Computed values

Q: What does RPBE ΔSCF on r2SCAN+rVV10 geometries give for a surface Pd atom (bonded to H and 9 Pd, and to B of the adsorbate; 0.1 Å above the adsorbate-free surface's top heavy atom; one of 2 alike) beside reacted B2H6 (split into B2H5 (on Pd) and H (on Pd)) on bare Pd(111) (coverage 0.95 per nm²) (remark: its lab check passed, but had no case like this; other products may be lower)?
A: The Pd 3d5/2 core-level binding energy relative to EF (calibrated against one experimental peak) is 335.60 eV and the ΔEB(Pd 3d5/2) relative to the substrate line is 0.52 eV.